{"compound": "Ba3CaTa4Ir4", "space_group": "I4mm", "system": "+2.4% uniaxial strain along [100], other dimensions held", "method": "r²SCAN", "density of states within about 0.4 eV of the Fermi level [states/eV per atom]": 0.802, "energy relative to the unstrained cell [meV/atom]": 6.395, "uniaxial stress, positive in tension [GPa]": 3.347}
{"compound": "SnNi3S4", "space_group": "P-43m", "method": "GAM", "formation energy [eV/atom]": 0.1}
{"compound": "C10H6O6", "space_group": "C2/c", "method": "HSE06+D3(BJ)", "computed band gap [eV]": 3.3}
{"compound": "ZrMo2Se8", "space_group": "P-3m1", "method": "rev-vdW-DF2", "formation energy [eV/atom]": -0.2}
{"compound": "Rb2PtF5", "space_group": "P4/mmm", "method": "r²SCAN", "volume [Å³/atom]": 20}
{"compound": "Mg2HgZnS4", "space_group": "I-42m", "method": "GLLB-SC", "computed smallest direct gap [eV]": 3.232}
{"compound": "In4BiSe3", "space_group": "I4/mmm", "system": "on the lattice of In4BiTe3", "method": "r²SCAN", "mean distance to the nearest neighbour [Å]": 3.075, "mean distance from the Se site to its 6 nearest neighbours [Å]": 3.105}
{"compound": "Na2CoSe2", "space_group": "Ibam", "system": "spins up-up-down", "method": "r²SCAN", "density of states within about 0.4 eV of the Fermi level [states/eV per atom]": 0.432, "spin polarisation near the Fermi level [%]": -30.80, "largest spin moment on one atom [μB]": 2.288, "energy relative to the parallel start [meV per Co atom]": -6.203}
{"compound": "Sr2Cu2O5", "space_group": "Pbam", "method": "AM05", "density of states within about 0.4 eV of the Fermi level [states/eV per atom]": 0.621}
{"compound": "TaPd4Au3", "space_group": "I4/mmm", "method": "r²SCAN", "formation energy [eV/atom]": -0.3}
{"compound": "V4FeAl2O", "space_group": "P-3m1", "method": "PBEsol", "formation energy [eV/atom]": -0.6}
{"compound": "AgCu2Al4", "space_group": "R-3m", "method": "PBEsol", "bulk modulus [GPa]": 96}
{"compound": "Mg3In2Sn3", "space_group": "Immm", "method": "PBEsol", "formation energy [eV/atom]": -0.1}
{"compound": "PtSeTe", "space_group": "C2/m", "method": "r2SCAN+rVV10", "formation energy [eV/atom]": -0.4}
{"compound": "MoB-type WB", "system": "under uniaxial strain of +4.5% in the [100] direction", "method": "r²SCAN", "density of states within about 0.2 eV of the Fermi level [states/eV per atom]": 0.296, "energy relative to the unstrained cell [meV/atom]": 26.06, "uniaxial stress, positive in tension [GPa]": 17.31}
{"compound": "Pb2SnTiO6", "space_group": "P4/mmm", "method": "PBEsol", "formation energy [eV/atom]": -1.9}